First-principles data

HISS gives the (11-20) facet of rhombohedral Cu1 O1 S1 Sc1 (R-3m) (5.4 Å slab) a calculated lowest direct band-gap energy E_dir of 2.419 eV.

PBEsol predicts that tantalum substituting for yttrium in 2H-YCuO2 (25% Ta doping) has a calculated largest spacing between adjacent energy levels near the Fermi level of 0.557 eV and a calculated HOMO-LUMO gap of 0.000 eV. In the lab, undoped YCuO2 (phase not stated) shows an optical gap of 3.5 eV.

r2SCAN gives orthorhombic Ba1 N3 Sr2 Ta1 (Amm2) an average electron effective mass of 0.71 m_e.

MEAM (force field) predicts that the (010) facet of orthorhombic Co3 Fe2 Mn1 (Cmmm) (12.0 Å slab) has a γ_surf of 2.05 J/m2.

PBEsol predicts that orthorhombic Al4 Cu3 Pt5 Ru2 (Amm2) has a volume per atom of 13.9 A^3/atom.

PET-OMat-S (machine-learned potential) predicts that hexagonal Cu3 Ni1 Pt1 Sc3 (P-62c) has a polycrystalline shear wave velocity of 2.190 km/s and a Debye temperature from elastic constants of 286.9 K.

SOGGA predicts that triclinic Cu2 P3 Y2 (P-1) has a near-Fermi-level density of states (DOS, window half-width ≈ 0.4 eV) of 0.163 states/eV per atom.

PET-OMat-S (machine-learned potential) gives niobium substituting for mercury in alpha-mercury sulfide (on 1 of 12 sublattice sites) (remark: doubtful: it includes the strain energy of another functional's geometry) a substitution energy of 0.51 eV.